formula & system & functional & remark & passivation reaction energy (negative if exothermic) exchanging atoms with α-rhombohedral B and Si (Fermi level at mid-gap of 4H-SiC) [eV] \\
\hline
a Si dangling bond (backed by two C and one N) with B in place of the Si near the interface of nitrided SiO2 on 4H-SiC(11-20) & 0.7 Å into the 4H-SiC from interface 2 & HSE06 & one site in one model; not checked against measurements & -0.24 \\